crystal, symmetry, system, theory, calculated width of the largest electronic gap close to EF [eV], calculated occupied-unoccupied gap [eV], measured
CdHgZn2S4, No. 111, "Ag dopant on a Zn site, substituted fraction x = 1/8", LDA, 0.965, 0.000, -
Sr2SnI6, No. 166, "neutral native Sn interstitial, 36-atom supercell", r²SCAN+D3(BJ), 1.507, 0.000, -
B-V2O5, C2/c, -, r²SCANh, 2.386, 2.386, V2O5 (Pmmn): band gap = 2.3 eV
orthorhombic magnesium silicon nitride, -, "Be dopant on a Mg site, substituted fraction x = 1/8", LDA, 4.253, 4.253, undoped MgSiN2 (Pna21): band gap = 5.6 eV (X-ray emission and absorption)
Ga2S2Te, No. 109, -, r²SCAN+D3(BJ)-ATM, 2.509, 2.509, -
Sr4GeSeI2, No. 10, "neutral Ge-site vacancy, 32-atom supercell", r²SCAN, 0.482, 0.000, -
In4Al3P3As4, No. 8, -, r²SCAN+D3(BJ)-ATM, 0.949, 0.949, -
Hf2Sn2S3Se5, No. 156, "neutral native Hf interstitial, 36-atom supercell", rVV10, 0.395, 0.000, -